Computed values

bare Si(001)-2×1 surface, reaction SiH2Cl2(g) → SiHCl2* + H* (dissociative adsorption) at the two atoms of one dimer (bare Ge and bare Ge), lateral cell area of 2.36 nm²; transition-state theory on r2SCAN+rVV10 (remark: this method missed its lab check on barriers); log₁₀ of the rate of crossing the barrier from the gas, per free site, in s⁻¹, at p = 1 Torr and T = 400 °C: 0.4; log₁₀ of the rate of crossing the barrier from the gas, per free site, in s⁻¹, at p = 1 Torr and T = 600 °C: 0.6; log₁₀ of the rate of crossing the barrier from the gas, per free site, in s⁻¹, at p = 1 Torr and T = 800 °C: 0.8; log₁₀ of the rate of crossing the barrier from the gas, per free site, in s⁻¹, at p = 1 Torr and T = 1000 °C: 1.0; log k (base 10, s⁻¹) referenced to the adsorbed state, T = 400 °C: 8.3; log k (base 10, s⁻¹) referenced to the adsorbed state, T = 600 °C: 9.1
otherwise Cl-covered Si(001)-2×1, reaction SiHCl3(g) → SiCl3* + H* (dissociative adsorption) at the two atoms of one dimer (bare Si and bare Si), 2.36 nm² cell; transition-state theory on HSE06-D3(BJ)//r2SCAN+rVV10 with a ωB97M-V cluster correction (remark: r2SCAN+rVV10 missed its lab check on barriers); base-10 logarithm of the forward reaction rate (s⁻¹ per vacant site) for the gaseous reactant at 1 Torr and 400 °C: -0.6; base-10 logarithm of the forward reaction rate (s⁻¹ per vacant site) for the gaseous reactant at 1 Torr and 600 °C: -0.1; base-10 logarithm of the forward reaction rate (s⁻¹ per vacant site) for the gaseous reactant at 1 Torr and 800 °C: 0.2; base-10 logarithm of the forward reaction rate (s⁻¹ per vacant site) for the gaseous reactant at 1 Torr and 1000 °C: 0.4; decadic logarithm of the unimolecular rate constant (s⁻¹) for reaction of the adsorbed complex at 400 °C: 5.5; decadic logarithm of the unimolecular rate constant (s⁻¹) for reaction of the adsorbed complex at 600 °C: 7.0
α-cristobalite SiO2(101) with 4.9 single silanols per nm², reaction O-Hf(C5H5)(NMe2)2* + H2O2 → O-Hf(C5H5)(NMe2)(OOH)* + HNMe2 (co-reactant's ligand exchange; following O-H* + HfCp(NMe2)3 → O-Hf(C5H5)(NMe2)2* + HNMe2; the grafted Hf is bonded to one O of the surface), 1.63 nm² cell; transition-state theory on HSE06-D3(BJ)//r2SCAN+rVV10 (remark: r2SCAN+rVV10 missed its lab check on barriers; a barrierless path may exist); log₁₀ of the rate of crossing the barrier from the gas, per free site, in s⁻¹, at p = 1 Torr and T = 100 °C: 4.6; log₁₀ of the rate of crossing the barrier from the gas, per free site, in s⁻¹, at p = 1 Torr and T = 200 °C: 3.7; log₁₀ of the rate of crossing the barrier from the gas, per free site, in s⁻¹, at p = 1 Torr and T = 300 °C: 3.1; log₁₀ of the rate of crossing the barrier from the gas, per free site, in s⁻¹, at p = 1 Torr and T = 400 °C: 2.7; log k (base 10, s⁻¹) referenced to the adsorbed state, T = 100 °C: 7.6; log k (base 10, s⁻¹) referenced to the adsorbed state, T = 200 °C: 8.5
Ge(111) with a monolayer of H (one on each outermost Ge atom), etch step (*Ge)3GeH + CF2(g) → (*Ge)2GeH-CF2-*Ge (CF2 inserting into the Ge-Ge back bond), 1.25 nm² slab model; transition-state theory on r2SCAN+rVV10 (remark: this method missed its lab check on barriers); base-10 logarithm of the reaction rate in s⁻¹ per unoccupied site, starting from the gaseous reactant at 1 Torr and 25 °C: -8.7; base-10 logarithm of the reaction rate in s⁻¹ per unoccupied site, starting from the gaseous reactant at 1 Torr and 250 °C: -4.4; base-10 logarithm of the reaction rate in s⁻¹ per unoccupied site, starting from the gaseous reactant at 1 Torr and 600 °C: -2.0; decadic logarithm of the barrier-crossing rate constant in s⁻¹ from the adsorbed state at 25 °C: -0.6
stepped 4H-SiC(0001) surface with bilayer steps, H-terminated except at the reaction site, reaction SiH4(g) → SiH3* + H* (dissociative adsorption; SiH3 goes to the C atom and H to the Si atom) at an atom of a step's edge and the lower terrace's nearest (bare C and bare Si), lateral cell area of 2.62 nm²; transition-state theory on rev-vdW-DF2//r2SCAN+rVV10 (remark: r2SCAN+rVV10 missed its lab check on barriers); log₁₀ of the rate of crossing the barrier from the gas, per free site, in s⁻¹, at p = 1 Torr and T = 1100 °C: 3.9; log₁₀ of the rate of crossing the barrier from the gas, per free site, in s⁻¹, at p = 1 Torr and T = 1350 °C: 4.0; log₁₀ of the rate of crossing the barrier from the gas, per free site, in s⁻¹, at p = 1 Torr and T = 1600 °C: 4.1
β-Si3N4(0001) bearing 6.0 NH2 groups and 6.0 NH groups per nm², reaction N-HfCl3* + N2H4 → N-HfCl2(NHNH2)* + HCl (co-reactant's ligand exchange; following N-H* + HfCl4 → N-HfCl3* + HCl; the grafted Hf is bonded to one N and three NH2 of the surface), lateral cell area of 1.50 nm²; transition-state theory on HSE06-D3(BJ)//r2SCAN+rVV10 (remark: r2SCAN+rVV10 missed its lab check on barriers; a higher saddle may lie on the way; the products lie above the transition state); log₁₀ of the rate of crossing the barrier from the gas, per free site, in s⁻¹, at p = 1 Torr and T = 100 °C: -5.4; log₁₀ of the rate of crossing the barrier from the gas, per free site, in s⁻¹, at p = 1 Torr and T = 200 °C: -4.2; log₁₀ of the rate of crossing the barrier from the gas, per free site, in s⁻¹, at p = 1 Torr and T = 300 °C: -3.4; log₁₀ of the rate of crossing the barrier from the gas, per free site, in s⁻¹, at p = 1 Torr and T = 400 °C: -2.8; base-10 logarithm of the rate constant (s⁻¹) at 100 °C, with an intermediate as the initial state: -1.7; base-10 logarithm of the rate constant (s⁻¹) at 200 °C, with an intermediate as the initial state: 1.3